* magnesium monoxide, F-Ti pair (FO–TiMg), charge 0, spin 3/2, about Cs symmetry, nucleus: F with 3 Mg at 2.00 to 2.04 Å and 1 Ti at 2.28 Å, part of the defect, 2.28 Å from the atom with the most spin: DFT-HSE06 (remark: in a test radical the isotropic part was over 25% off the all-electron value) principal fluorine-19 hyperfine coupling closest to zero 182 MHz, middle-magnitude ¹⁹F HFC tensor principal component 208 MHz, ¹⁹F principal hyperfine coupling constant (largest in magnitude) 232 MHz, core contribution to the ¹⁹F Fermi-contact hyperfine coupling -11.8 MHz
* indium gallium zinc oxide (space group #10), Li-F pair (Li_Zn–Fᵢ), Ga and Zn ordered in rows, charge -1, spin 1/2, about C1 symmetry, nucleus: F with 1 Li at 1.80 Å, 1 Ga at 1.87 Å and 1 Zn at 2.13 Å, part of the defect, 2.19 Å from the atom with the most spin: DFT-HSE06 (remark: in a test radical the isotropic part was over 25% off the all-electron value) principal fluorine-19 hyperfine coupling closest to zero -11.2 MHz, middle-magnitude ¹⁹F HFC tensor principal component -12.3 MHz, ¹⁹F principal hyperfine coupling constant (largest in magnitude) 383 MHz, core contribution to the ¹⁹F Fermi-contact hyperfine coupling -89.8 MHz
* hexagonal La2O3 (space group P-3m1), F on O's site next to Si on La's site, charge +1, spin 1/2, on the O site with 6 La at a mean 2.73 Å, about C1 symmetry, nucleus: F with 5 La at 2.55 to 2.89 Å, part of the defect, 2.73 Å from the atom with the most spin: DFT-HSE06 (remark: this charge is never the stable one; the cell is far too small for this state; in a test radical the isotropic part was over 25% off the all-electron value) principal fluorine-19 hyperfine coupling closest to zero 1.50 MHz, middle-magnitude ¹⁹F HFC tensor principal component 2.68 MHz, ¹⁹F principal hyperfine coupling constant (largest in magnitude) 2.89 MHz, core contribution to the ¹⁹F Fermi-contact hyperfine coupling 0.07 MHz